Simulation summary

Task: estimate the r²SCAN result for hexagonal Mg4IrPtAl2 (No. 187) (-1% biaxial strain in the (0001) plane).
Answer: average volume per atom 17.3 Å3/atom